Calculated properties

Compound & Symmetry & Theory & Unit cell dimension a [Å] & Unit cell dimension c [Å] \\
\hline
trigonal GaLaMg & P31m & r2SCAN & 7.592 & 4.620 \\